Calculated properties

At the HSE06 level, GaAlFe6 (Pmmn) (2 + 2 superlattice) (remark: doubtful: the cells may be in different spin or electronic states, so their differences needn't come from the stated change) shows a net magnetic moment of 2.03 μB per atom.
At the WC level, TmCd3 (Pm-3m) shows a net magnetic moment of 0.31 μB per atom.
At the PBEsol level, MnMgSe2 (P4/nmm) (4 + 4 superlattice) (remark: not the ground state) shows a net magnetic moment of 1.16 μB per atom.
According to LDA (VWN), Ga2Co3Fe (Cmmm) has a net magnetic moment of 0.84 μB per atom.
At the rMGGAC level, TaMoO4 (P2/m) shows a net magnetic moment of 0.50 μB per atom.
At the PBEsol level, Rb2MnBr2Cl2 (I4/mmm) (1 + 1 superlattice) (remark: not the ground state) shows a net magnetic moment of 0.71 μB per atom.
According to LDA, FeWTa2 (P4/mmm) has a net magnetic moment of 0.12 μB per atom.
According to HLE17, MnS2 (P6_3/mmc) has a net magnetic moment of 1.00 μB per atom.
According to PBEsol, MnAl2Ga (P63/mmc) has a net magnetic moment of 0.28 μB per atom.
According to vdW-DF2, CrInFBrCl (Pmmm) (1 + 1 superlattice) has a net magnetic moment of 0.80 μB per atom.
According to r2SCAN, CuZn3MnZr (R3m) has a net magnetic moment of 0.34 μB per atom.
At the PBEsol level, Ir2CaSrO6 (C2/m) (2 + 2 superlattice) shows a net magnetic moment of 0.04 μB per atom.
According to PBEsol, Co3Cu (Imm2) has a net magnetic moment of 1.19 μB per atom.
According to r2SCAN+D3(BJ), CrMnS4 (P-6m2) (1 + 1 superlattice) has a net magnetic moment of 0.41 μB per atom.
At the PBEsol level, Cd3Zn3Co2Mg4 (R-3m) (1 + 1 superlattice) shows a net magnetic moment of 0.09 μB per atom.
According to WC, LuGdO3 (P-3m1) (2 + 2 superlattice) has a net magnetic moment of 1.40 μB per atom.
According to PBEsol, Fe4CoIr7 (Cmmm) (remark: not the ground state) has a net magnetic moment of 0.63 μB per atom.
At the LDA level, TiHfI5Br (Cm) (1 + 1 superlattice) (remark: doubtful: the k-mesh, or the interpolation on it, may be too coarse) shows a net magnetic moment of 0.09 μB per atom.
According to LDA, NiCoPt4 (P4/nmm) (2 + 2 superlattice) has a net magnetic moment of 0.60 μB per atom.
According to vdW-DF-cx, MoMnCoGa (F-43m) has a net magnetic moment of 0.22 μB per atom.
At the PBEsol level, Li2Eu2Te2HF (P2_1/m) (2 + 2 superlattice) shows a net magnetic moment of 1.75 μB per atom.
According to HSEsol, BiSmO2Br2 (P4mm) (1 + 1 superlattice) has a net magnetic moment of 0.83 μB per atom.
At the r2SCAN level, CoNiSi2 (Pmm2) (3 + 3 superlattice) shows a net magnetic moment of 0.12 μB per atom.
At the r2SCAN level, MnCuNaTeSe (P3m1) (2 + 2 superlattice) shows a net magnetic moment of 1.00 μB per atom.